At the Stillinger-Weber (force field) level, trigonal Cd5ZnS4Te2 (#156) shows a lowest optical phonon at the zone centre (negative if imaginary) of 33.99 cm⁻¹.
According to SevenNet-0 (machine-learned potential), hexagonal Mg4AlGaO7 (#194) has a lowest optical phonon at the zone centre (negative if imaginary) of 32.74 cm⁻¹.
According to r2SCAN, monoclinic CaN6 (#11) has a lowest optical phonon at the zone centre (negative if imaginary) of 63.71 cm⁻¹.
According to vdW-DF-cx, rhombohedral GeZrO3 (#160) has a lowest optical phonon at the zone centre (negative if imaginary) of 170.3 cm⁻¹.
According to SevenNet-l3i5 (machine-learned potential), tetragonal GdCu2P2 (#139) has a lowest optical phonon at the zone centre (negative if imaginary) of 79.76 cm⁻¹.
According to rev-vdW-DF2, 1T-hafnium(IV) telluride (#164) has a lowest optical phonon at the zone centre (negative if imaginary) of 96.23 cm⁻¹.
According to r2SCAN, orthorhombic TaNb2VN4 (#25) (at 9 GPa) has a lowest optical phonon at the zone centre (negative if imaginary) of 188.3 cm⁻¹.
At the PET-OMAD-S+D3(BJ) (machine-learned potential) level, C7H3IN4 (P21) (at 1.5 GPa) shows a lowest optical phonon at the zone centre (negative if imaginary) of -88.59 cm⁻¹.
According to vdW-DF3-opt2, orthorhombic C2H3P (#36) has a lowest optical phonon at the zone centre (negative if imaginary) of 71.71 cm⁻¹.
At the PET-OMat-S (machine-learned potential) level, monoclinic ordered ZnSnAs1.5P0.5 (#5) shows a lowest optical phonon at the zone centre (negative if imaginary) of 62.78 cm⁻¹.
At the MACE-MPA-0 (machine-learned potential) level, CdPd2Zn (Fm-3m) shows a lowest optical phonon at the zone centre (negative if imaginary) of 114.1 cm⁻¹.
At the PBEsol level, monoclinic CsK2TlCl4 (#10) shows a lowest optical phonon at the zone centre (negative if imaginary) of 32.42 cm⁻¹, a mean electronic relative permittivity of 2.844, an onset of strong absorption (10 per μm) of 4.472 eV, a reflectance at 589 nm of 8.873 %, a refractive index at 589 nm of 1.849 and an extinction coefficient at 589 nm of 0.000.
According to PBEsol, tetragonal FrMnBi (#129) has a lowest optical phonon at the zone centre (negative if imaginary) of 33.16 cm⁻¹.
According to PBEsol, tetragonal Au4Li4Ge (#139) has a lowest optical phonon at the zone centre (negative if imaginary) of 42.02 cm⁻¹.
At the vdW-DF2 level, rhombohedral PtZr3S6Se2 (#166) shows a lowest optical phonon at the zone centre (negative if imaginary) of -82.42 cm⁻¹.
At the SevenNet-l3i5 (machine-learned potential) level, monoclinic LuTi3C3 (#9) shows a lowest optical phonon at the zone centre (negative if imaginary) of 82.70 cm⁻¹.